Simulation summary

In3AlAs4 [P-43m], Sr dopant on an In site, ordered compound, μi set to the pure elements
functional: r²SCAN+rVV10 with HSE06 band edges
remark: not checked against measurements
defect formation energy at mid-gap: 0.27 eV
favored charge state for the Fermi level at the gap center: -1 e

a-Al2O3 with OH coverage of 7.2 nm⁻², Ru atom (in a molecule with no bond to the surface; bonded to 10 C) of intact adsorbed RuCp2, θ = 0.90 nm⁻²
functional: r²SCAN+rVV10
remark: one small patch, and a learned potential made the glass; the surface is metastable, as it has a lower form
Ru-C bond length (min): 2.17 Å
longest Ru–C bond: 2.19 Å
height along the surface normal, measured from the adsorbate-free slab's topmost heavy atom: 1.5 Å

indium zinc oxide (amorphous, 1 In per 1 Zn), In atom (bonded to 5 O at 2.10 to 2.27 Å), melt-quench model no. 7, without defects
functional: DFT-r2SCAN
remark: such values missed their lab check, which had only other elements; a learned potential made the glass
quadrupole coupling constant C_Q of ¹¹⁵In: -197 MHz
EFG tensor asymmetry: 0.28

pristine (110) facet of Ta, ordered monolayer of the thiol C6HF5S (R-SH → RS* + ½ H2, R = pentafluorophenyl), 3.26 molecules/nm², 2 per cell
functional: rev-vdW-DF2
remark: a ring has leant over, and binds through its carbons
mean molecule–substrate bond count: 9.5 per molecule
average length of the bonds between the molecule's carbon and surface tantalum: 2.40 Å
adsorbate–substrate bond distance r(F–Ta): 2.24 Å
average length of the bonds between the molecule's sulfur and surface tantalum: 2.57 Å

bare Rh(111), ordered monolayer of the phosphonic acid C8H19O3P (R-PO(OH)2 → RPO3H* + ½ H2, R = octyl), 3.22 molecules per nm², 1 per cell
functional: rev-vdW-DF2
n(gauche) for the tail bonds: 0 per cell
mean molecule–substrate bond count: 2 per molecule
average length of the bonds between the molecule's oxygen and surface rhodium: 2.12 Å

diamond (carbon), complex of O on a lattice site and Mg on a lattice site, charge 0, spin 1, about Cs symmetry, nucleus: C with 3 C at 1.49 to 1.50 Å and 1 Mg at 2.43 Å, with the most spin
functional: r²SCAN on HSE06 geometries
remark: the ground state is unsure; in a test radical the isotropic part was over 25% off the all-electron value
isotropic ¹³C hyperfine coupling constant: 96.3 MHz
b(¹³C) (where A∥ = a + 2b): 39.9 MHz

non-crystalline In2O3, In atom (bonded to 6 O; 2.74 Å from the defect) at interstitial H (charge -1; as a hydroxyl; nearest metals In at 2.6 Å, In at 2.7 Å, In at 2.7 Å, In at 2.9 Å and In at 2.9 Å)
functional: LAK on r²SCAN geometries
remark: such values missed their lab check, which had only other elements; a learned potential made the glass; metals trap two of the electrons, and in HSE06 such forms are almost never as stable as charge +1; includes a lasting rearrangement of the glass; the sign means little, as η is near 1
quadrupole coupling constant C_Q of ¹¹⁵In: -86 MHz

α-quartz SiO2(0001) after exchange of 7.0 O/nm² for Cl at a Cl:O ratio of 2:1, starting from the bare siloxane termination, removal of one surface atom as SiCl4(g), simulation cell with a 1.44 nm² cross-section parallel to the surface
functional: RPBE//r²SCAN+rVV10
remark: not checked against measurements; a rebuilt layer, which a real surface needn't reach; an upper bound
E_rem, lowest value among the sites found, any ligands sourced from the surface: -1.48 eV

amorphous Ga-Zn oxide (Ga:Zn = 5:1), Ga atom (bonded to 4 O; 3.45 Å from the defect) at an O vacancy holding two H (charge +2; as one H on metal and a hydroxyl; the missing O was bonded to 3 Ga; nearest metals Ga at 1.8 Å, Ga at 1.8 Å, Ga at 2.5 Å, Ga at 3.3 Å and Ga at 3.4 Å)
functional: HSE06 on r²SCAN geometries
remark: such values missed their lab check; a learned potential made the glass
⁷¹Ga quadrupole coupling constant (C_Q): -12.9 MHz

the aqueous cleavage of the Ge-H bond of GeH(SiH3)2-H (a cluster model of SiGe) by OH⁻ with N(CH3)4⁺, 3 further explicit waters, etchant at 1 mol/L, its parts already together, direct path with no adduct
functional: ωB97M-V/SMD//B3LYP-D4
remark: this method missed its lab check; rough, as its top isn't a saddle; ωB97M-V's barriers for Ge and SiGe are far above those from measured etch rates
overall free-energy barrier ΔG‡ (25 °C, largest climb from the reactants or any earlier minimum): 124.4 kJ/mol
log10 of the per-bond transition state theory rate in s⁻¹ at 25 °C with 1 M preformed etchant complex: -9.0

aqueous-phase scission of the Si-O linkage by H2PO4⁻ in the Si(CH3)(OH)2-OSi(OH)3 cluster representing an organosilicate low-κ dielectric, associative attack at 1 molar etchant, with 3 more water molecules included explicitly
functional: LC-ωPBE-D3(BJ)/SMD//B3LYP-D4
remark: this method missed its lab check
free energy of the pre-reaction complex with respect to the isolated reactants at 25 °C: -11.9 kJ/mol
Gibbs free energy of the first transition state (Si-O bond formation) relative to the separated reactants at 25 °C: 54.5 kJ/mol
G_rel of the intermediate (adduct, 25 °C, separated reactants as reference): 51.4 kJ/mol
Gibbs energy of the Si–O cleavage/H-transfer transition state TS2 at 25 °C relative to the reactants at infinite separation: 67.2 kJ/mol
ΔG of the product complex vs. separated reactants (25 °C): -4.0 kJ/mol

amorphous carbon hydrogenated to 36 at.% H (model composition C96H54), reaction C=C + NH3 → C(NH2)-CH of one molecule with one C=C bond, for the bond with the lowest-lying transition state identified
functional: r²SCAN+rVV10
remark: barely checked against measurements; the glass is a bond-switching model; probably about 0.2 eV too low, to judge by coupled cluster on molecules
Ea (from the molecule's lowest state next to the bond): 2.09 eV

ZnO (zinc monoxide), Os dopant on a Zn site, charge +3, spin 1/2, about Cs symmetry, nucleus: Zn with 3 O at 1.89 to 1.97 Å, 3.11 Å from the atom with the most spin
functional: r²SCAN on HSE06 geometries
zinc-67 nuclear quadrupole coupling constant (NQCC): 51.9 MHz
net unpaired spin inside the atomic Voronoi polyhedron: 0.011 electrons

a free-standing (-111) film of 6 cation layers cut from monoclinic (P21/c) ZrO2, with 2 H2O taken up on each face, doped with 2 Gd for Zr and 1 O vacancy per 44 Å² cell, dopants in the middle layers
functional: PBEsol on r²SCAN+rVV10 geometries
remark: not checked against measurements; sensitive to the arrangement of H
magnitude of the change in the vacuum-level step ΔE_vac due to doping: 0.43 eV

amorphous Ga-Zn oxide (Ga:Zn = 2:1), H atom (neighbours Ga at 1.63 Å (which has 4 O), Zn at 1.74 Å (3 O); nearest O at 2.62 and 2.67 Å) at an O vacancy holding one H (charge 0; as H on metal; the missing O was bonded to 2 Ga and 1 Zn; nearest metals Ga at 1.6 Å, Zn at 1.8 Å, Ga at 3.0 Å, Zn at 3.3 Å and Ga at 3.4 Å)
functional: HSE06 on r²SCAN geometries
remark: a learned potential made the glass; this form is never the stable one in HSE06
s-orbital spin population in the atom's PAW sphere: 0.000 electrons

Si2CN4 (silicon carbodiimide nitride) [Aea2], Nb dopant on a C site
functional: G₀W₀@r²SCAN + r²SCAN relaxation energies
remark: less sure for a partly filled d or f shell; the carriers may be the host's own; a charge may not be stable; the host's gap may be too narrow; not converged with the cell's size; not checked against measurements
transition level ε(−1/−2) measured from the VBM: 5.23 eV